Crystal, System, Functional, Remark, "Transition-state destabilisation relative to the clean surface, both energies referenced to the gas (positive = less stable) [eV]"
Langmuir–Hinshelwood step MoO2Br2* + B* → MoO2Br* + BBr* on the (110) surface of Mo precovered with 23.2 B per nm², lateral cell area: 1.12 nm², optB88-vdW//rev-vdW-DF2, "the same calculation in rev-vdW-DF2 missed its lab check on clean surfaces' barriers; only an estimate, as no saddle converged; it binds differently on the clean surface", 2.93